DFT results

Formula & Case & Functional & Remark & Result \\
\hline
amorphous InGaZnO4 of low density (5.53 g/cm³) & O atom (bonded to 3 In and 1 Zn; 3.71 Å from the defect) at an O vacancy (charge 0; the missing O was bonded to 3 In and 1 Ga; nearest metals In at 2.2 Å, Ga at 2.2 Å, In at 2.4 Å, In at 2.8 Å and In at 3.0 Å) & LAK on r²SCAN geometries & such values missed their lab check; a learned potential made the glass & C_Q(¹⁷O) -1.46 MHz \\
a-In–Ga–Zn–O with cation ratio In:Ga:Zn = 1:1:2 & O atom (bonded to 2 In and 1 Ga; 3.74 Å from the defect) at interstitial H (charge -1; as H on metal; nearest metals Zn at 1.7 Å, Zn at 1.8 Å, Ga at 2.2 Å, Zn at 2.9 Å and Zn at 3.1 Å) & HSE06 on r²SCAN geometries & such values missed their lab check; a learned potential made the glass; usually not the lowest form at this charge; includes a lasting rearrangement of the glass & C_Q(¹⁷O) 4.61 MHz \\
a-In–Ga–Zn–O with cation ratio In:Ga:Zn = 1:3:2 & O atom (bonded to 1 In, 1 Ga and 1 Zn; 2.75 Å from the defect) at interstitial H (charge -1; as a hydroxyl; nearest metals Zn at 2.4 Å, Zn at 2.5 Å, Ga at 2.5 Å, Zn at 2.8 Å and In at 3.1 Å) & r²SCAN & such values missed their lab check; a learned potential made the glass; metals trap two of the electrons, and in HSE06 such forms are almost never as stable as charge +1; includes a lasting rearrangement of the glass & C_Q(¹⁷O) 5.08 MHz; quadrupole asymmetry parameter η 0.17 \\
amorphous In-Ga-Zn oxide (In:Ga:Zn = 1:1:4) & O atom (bonded to 4 Zn; 3.48 Å from the defect) at an O vacancy (charge 0; the missing O was bonded to 1 Ga and 2 Zn; nearest metals Zn at 1.5 Å, Ga at 1.6 Å, Zn at 1.8 Å, Zn at 3.4 Å and In at 3.6 Å) & r²SCAN & such values missed their lab check; a learned potential made the glass; the sign means little, as η is near 1 & C_Q(¹⁷O) -2.53 MHz; quadrupole asymmetry parameter η 0.96 \\
a-In–Ga–Zn–O with cation ratio In:Ga:Zn = 2:1:1 & O atom (bonded to 1 In, 1 Ga and 1 Zn at 1.86 to 2.12 Å), defect-free, quenched sample 7 & LAK on r²SCAN geometries & such values missed their lab check; a learned potential made the glass & C_Q(¹⁷O) 3.12 MHz \\